Eu3Hf3Sb4 in Pmma by DFT-r2SCAN -> ρ_calc 7.71 g/cm3, E_hull (compound itself excluded from the hull) 264 meV atom⁻¹, cohesion energy 4.26 eV per atom, density of states at the Fermi energy 0.55 per eV per atom
Y4Sc5Zr2Rh9B16 in P6/mmm, hexagonal by DFT-PBEsol -> ρ_calc 6.93 g/cm3, E_hull (compound itself excluded from the hull) 40 meV atom⁻¹, density of states at the Fermi energy 0.41 per eV per atom
Ca3Fe2Pd2As4 in C2/m, monoclinic by DFT-r2SCAN -> ρ_calc 5.78 g/cm3, E_hull (compound itself excluded from the hull) 20 meV atom⁻¹, cohesion energy 4.04 eV per atom, density of states at the Fermi energy 0.24 per eV per atom
Y4C6N2(N2)3(CN2)6 in P1 by r2SCAN+rVV10 -> ρ_calc 2.70 g/cm3, E_hull (compound itself excluded from the hull) 91 meV atom⁻¹, cohesion energy 6.23 eV per atom, density of states at the Fermi energy 0.06 per eV per atom